First-principles data

At the r2SCAN ΔSCF on r2SCAN+rVV10 geometries level, a surface Al atom (bonded to 3 O, and to O of the adsorbate; 0.5 Å above the adsorbate-free surface's top heavy atom) beside intact adsorbed CO2 on bare α-Al2O3(0001) (coverage 0.73 per nm²) (remark: its calibration, in a metal, may not carry over) shows an Al 2p3/2 core-electron binding energy (CEBE) from the adsorbate-free substrate's vacuum level on a scale anchored to one measured line of 79.65 eV.